[DLPNO-CCSD(T)/CBS//B3LYP-D4 plus ωB97M-V/SMD solvation] neutral Si–N hydrolysis of Si(OH)3-NH2 (Si3N4 cluster model) in water, alternative associative route rather than the lowest found, in neat water with 4 additional explicit waters (remark: this method missed its lab check; ωB97M-V's Si-N barriers are far below those from measured etch rates): maximum Gibbs energy rise from the reactants or any minimum to a later transition state at 25 °C = 73.1 kJ mol⁻¹
[ωB97M-V/C-PCM//B3LYP-D4] reaction in water in which the HO2⁻ anion oxidizes the Si–H bond of SiH2F-H, extra explicit H2O: 3, etchant: 1 mol/L, reaction type: multistep oxidation (remark: this method missed its lab check; probably too high, as this functional overestimates saddles with a long O-O bond): maximum Gibbs energy rise from the reactants or any minimum to a later transition state at 25 °C = 76.4 kJ mol⁻¹, log10 of the reaction rate per bond in 1/s from the Eyring equation at 25 °C with 1 M etchant = -0.6
[ωB97M-V/SMD//B3LYP-D4] H3O⁺-promoted acid hydrolysis of the Si-F bond of the halogen-etched Si model cluster SiH(SiH3)2-F in water, 3 additional explicit water molecules, 1 M etchant, direct pathway without an adduct, not the lowest path found (remark: this method missed its lab check; rough, as a constrained structure stands in for a saddle; probably too high, as the hydronium must stay beside the bond): maximum Gibbs energy rise from the reactants or any minimum to a later transition state at 25 °C = 97.6 kJ mol⁻¹
[ωB97M-V/SMD//B3LYP-D4] aqueous oxidation of the Si-Si bond of SiH(GeH3)(SiH3)-SiH3 (a cluster model of SiGe) by peracetic acid, 3 additional explicit water molecules, 1 M etchant, single-step oxidation (remark: this method missed its lab check): maximum Gibbs energy rise from the reactants or any minimum to a later transition state at 25 °C = 114.3 kJ mol⁻¹, log10 of the reaction rate per bond in 1/s from the Eyring equation at 25 °C with 1 M etchant = -7.2, log_10 of the per-bond second-order Eyring rate constant (M⁻¹ s⁻¹) at 25 °C in the dilute limit = -7.2
[ωB97M-V/SMD//B3LYP-D4] attack of the F⁻ ion on Si(SiH3)3–Cl (a cluster mimicking halogen-etched silicon) with Si–Cl bond cleavage under aqueous conditions, 4 additional explicit water molecules, 1 M etchant, associative mechanism (remark: this method missed its lab check; rough, as its top isn't a saddle): maximum Gibbs energy rise from the reactants or any minimum to a later transition state at 25 °C = 44.7 kJ mol⁻¹, log10 of the reaction rate per bond in 1/s from the Eyring equation at 25 °C with 1 M etchant = 5.0
[LC-ωPBE-D3(BJ)/SMD//B3LYP-D4] aqueous Si(GeH3)F2-GeH3 + OH⁻ reaction (Si–Ge cleavage, SiGe cluster model), with 3 extra explicit water molecules and 1 M etchant, via an associative route other than the lowest route identified (remark: this method missed its lab check; rough, as a constrained structure stands in for a saddle; ωB97M-V's barriers for Ge and SiGe are far above those from measured etch rates): maximum Gibbs energy rise from the reactants or any minimum to a later transition state at 25 °C = 46.6 kJ mol⁻¹
[PBE0-D3(BJ)/SMD//B3LYP-D4] the aqueous cleavage of the Si-H bond of Si(SiH3)(CH3)(OH)-H (a cluster model of silicon with carbon) by F⁻, 3 further explicit waters, etchant at 1 mol/L, an alternative to the lowest path found, associative path (remark: this method missed its lab check): maximum Gibbs energy rise from the reactants or any minimum to a later transition state at 25 °C = 81.8 kJ mol⁻¹
[r²SCAN-D4/SMD//B3LYP-D4] the aqueous cleavage of the Al-O bond of Al(OH)2(H2O)-OAl(OH)2(H2O) (a cluster model of Al2O3) by Cl⁻, 3 further explicit waters, etchant at 1 mol/L, a path on which the metal first binds the new group (remark: this method missed its lab check; the metal has fewer neighbors than in many solids, so may react far more easily than its film; the metal may hold too few waters; ωB97M-V's barriers on metals are below measured ones; forms with a further bridge, which can be much lower, were left out): maximum Gibbs energy rise from the reactants or any minimum to a later transition state at 25 °C = 45.6 kJ mol⁻¹, log10 of the reaction rate per bond in 1/s from the Eyring equation at 25 °C with 1 M etchant = 4.8
[PBE0-D3(BJ)/SMD//B3LYP-D4] the aqueous cleavage of the Ge-S bond of GeH2(OH)-SGeH3 (a cluster model of GeS2) by H3PO4, 3 further explicit waters, etchant at 1 mol/L, direct path with no adduct (remark: this method missed its lab check): maximum Gibbs energy rise from the reactants or any minimum to a later transition state at 25 °C = 76.6 kJ mol⁻¹, log10 of the reaction rate per bond in 1/s from the Eyring equation at 25 °C with 1 M etchant = -0.6
[LC-ωPBE-D3(BJ)/SMD//B3LYP-D4] aqueous cleavage of the Si-O bond of SiH-O at a corner of the cage Si4O6, whose other corners bear H (a cluster model of hydrogen silsesquioxane) by OH⁻, 3 additional explicit water molecules, 1 M etchant, associative mechanism (remark: this method missed its lab check; rough, as its top isn't a saddle): maximum Gibbs energy rise from the reactants or any minimum to a later transition state at 25 °C = 47.1 kJ mol⁻¹, log10 of the reaction rate per bond in 1/s from the Eyring equation at 25 °C with 1 M etchant = 4.5
[PBE0-D3(BJ)/SMD//B3LYP-D4] H3O⁺-mediated Si–O bond hydrolysis in Si(OH)2F–OSiH3 (SiO2 cluster model) in aqueous solution, with 4 extra explicit water molecules and 1 M etchant, via an associative route other than the lowest route identified (remark: this method missed its lab check; probably too high, as the hydronium must stay beside the bond): maximum Gibbs energy rise from the reactants or any minimum to a later transition state at 25 °C = 69.7 kJ mol⁻¹
[ωB97M-V/C-PCM//B3LYP-D4] cleavage of the Si–H bond in Si(SiH3)F2-H (Si cluster model) by aqueous OH⁻, 3 additional explicit water molecules, 1 M etchant, associative mechanism (remark: this method missed its lab check): maximum Gibbs energy rise from the reactants or any minimum to a later transition state at 25 °C = 74.2 kJ mol⁻¹, log10 of the reaction rate per bond in 1/s from the Eyring equation at 25 °C with 1 M etchant = -0.2